## CaRuGa2 [Pnma], (1 0 0) surface plane, t_film = 7.3 Å
MACE-MPA-0 (machine-learned potential) results
specific surface energy: 1.07 J m-2

## ordered Hf0.5Ti0.5Br3 [P-31m], Se-for-Br substitution (Se_Br), Se doping level: 16.7%
PBEsol+SOC results
near-Fermi-level density of states (DOS, window half-width ≈ 0.4 eV): 0.312 states/eV per atom
net spin magnetic moment per cell: 0.000 Bohr magnetons
maximum local spin moment: 0.000 Bohr magnetons

## La2Ni3AgSi4 [P-4m2], neutral Ag-on-Si antisite (Ag_Si) (site 1 of 3), supercell size: 30 atoms
r2SCAN meta-GGA results
average outward displacement of the defect's nearest neighbors: 0.192 Å
maximum host-atom displacement Δr_max: 0.201 Å

## SrCuTeO6 [P312], neutral O self-interstitial (O_i), supercell size: 27 atoms, reference: pure elements
r2SCAN meta-GGA results
E_form: 0.79 eV

## InGa3Al2Sb6 [C2]
r2SCAN meta-GGA results
a: 6.218 Å
lattice constant b: 18.66 Å
unit cell dimension c: 6.213 Å

## TiPt4Pd3Si8 [Pm], Ga-for-Pt substitution (Ga_Pt) (site 3 of 4), 1/8 substitution
r2SCAN meta-GGA results
a: 5.572 Å
lattice constant b: 3.527 Å
unit cell dimension c: 12.35 Å
average distance from the impurity site to the 10 nearest atoms: 2.723 Å
atomic volume change ΔΩ/Ω0: 0.473 %

## MgHfN2 [R-3m]
r2SCAN meta-GGA results
a: 3.173 Å
unit cell dimension c: 15.31 Å

## UFeSi [Pnma], (010) surface, 3.8 Å film
r2SCAN meta-GGA results
calculated VBM–CBM gap: 0.00 eV

## tungsten diarsenide (WAs2) [Cmc21], (1 1 0) surface plane, t_film = 12.6 Å
DFT-LDA results
work function: 3.97 eV

## MgCd7Ga [Fmm2]
HSE06 hybrid DFT results
V/N: 21.7 A^3/atom

## Mg4Y3Cu2, (001) film, ~8 Å thick, indexed on the ordered crystal's axes
BEEF-vdW results
near-Fermi-level density of states (DOS, window half-width ≈ 0.2 eV): 0.821 states/eV per atom

## CoAg3Cu2 [P3m1], (11-20) surface plane, t_film = 5.4 Å
BEEF-vdW results
work function: 4.43 eV

## RuRh4Pt4 [I4/mmm], (1 0 0) surface plane, t_film = 4.1 Å
HSE06 hybrid DFT results
calculated VBM–CBM gap: 0.00 eV

## Al4Hf2ZrC6 [R-3m], neutral H interstitial (H_i), supercell size: 52 atoms
GGA-PBEsol results
near-Fermi-level density of states (DOS, window half-width ≈ 0.4 eV): 0.104 states/eV per atom

## NiSi2 [Fm-3m], Mo substituting for Ni, 1 in 16
r2SCAN meta-GGA results
energy of substitution: 1.43 eV

## V4Pd5, (001) film, about 7 Å thick, with Pt for the outermost Pd
r2SCAN meta-GGA results
remark: doubtful: the cell isn't fully relaxed
near-Fermi-level density of states (DOS, window half-width ≈ 0.2 eV): 0.962 states/eV per atom
spin polarization near EF: 25.19 %
maximum local spin moment: 2.044 Bohr magnetons

## Ca2LaAlN [P4/mmm]
r2SCAN meta-GGA results
near-Fermi-level density of states (DOS, window half-width ≈ 0.4 eV): 0.739 states/eV per atom

## MgPd2 [Pnma], (0 0 1) surface plane, t_film = 12.2 Å
r2SCAN meta-GGA results
work function: 4.09 eV

## MgYSc4 [P4/mmm], (1 0 1) surface plane, t_film = 9.6 Å
HSE03 results
work function: 3.09 eV

## RbAgSiF6 [P312], neutral H interstitial, 27-atom cell
AM05 results
calculated largest energy gap near the Fermi level: 3.159 eV
calculated electronic gap between occupied and empty levels: 0.281 eV

## AlNbC2 [R-3m], (11-20) surface plane, t_film = 7.8 Å
mBEEF results
remark: doubtful
near-Fermi-level density of states (DOS, window half-width ≈ 0.2 eV): 0.299 states/eV per atom

## Zr3Ni4Sb2As2 [Fmm2], neutral As vacancy, 33-atom cell
r2SCAN meta-GGA results
average outward displacement of the defect's nearest neighbors: 0.103 Å
maximum host-atom displacement Δr_max: 0.130 Å

## BaRh2GaAs [I4mm], (1 0 0) surface plane, t_film = 4.2 Å
r2SCAN meta-GGA results
mean nearest-neighbor separation: 2.565 Å
film thickness (nucleus to nucleus): 4.226 Å
minimum nearest-neighbour distance: 2.357 Å

## MgCd3HgTe5 [Cm]
GGA-PBEsol results
electron effective mass m*: 0.06 m_0

## ordered BaS0.25Se0.75 [R-3m], (11-20) surface plane, t_film = 9.2 Å
GGA-PBEsol results
specific surface energy: 0.64 J m-2

## beta-CuCNS [R3m], Hf-for-Cu substitution (Hf_Cu), 1/8 substitution
r2SCAN meta-GGA results
remark: doubtful: two programs disagree under PBEsol
maximum local spin moment: 1.027 Bohr magnetons

## SnPtSe4 [P-3m1], neutral Pt vacancy, 48-atom cell, from the pure elements
HSE06+D3(BJ) results
remark: doubtful: it includes the strain energy of another functional's geometry
E_form: 3.74 eV

## CuIn2Se3Cl [Cm]
r2SCAN+D3(BJ)-ATM results
remark: doubtful: it includes the strain energy of another functional's geometry
E_form: -0.71 eV per atom

## V3Mo2Rh [P4/mmm], neutral V vacancy (next to 4 Mo, 4 Rh and 6 V), 24-atom cell
HSE06 hybrid DFT results
near-Fermi-level density of states (DOS, window half-width ≈ 0.4 eV): 0.578 states/eV per atom

## Ca4Hf4O11 [Pm], Y substituting for Hf (6-fold site), 1 in 8
HSE06 hybrid DFT results
remark: doubtful: two programs disagree under PBEsol
energy of substitution: -0.19 eV

## FrRb2Au3 [P4/mmm], neutral Au monovacancy (V_Au) (next to 6 Au, 4 Fr and 4 Rb), supercell size: 24 atoms
HSE06 hybrid DFT results
calculated largest energy gap near the Fermi level: 0.898 eV
calculated electronic gap between occupied and empty levels: 0.000 eV

## YFe2GeP [I4mm], neutral Y monovacancy (V_Y), supercell size: 25 atoms
SCAN+rVV10 results
remark: doubtful: the average over energy may be far from the value at the Fermi level itself, and can even change the other way
near-Fermi-level density of states (DOS, window half-width ≈ 0.4 eV): 0.703 states/eV per atom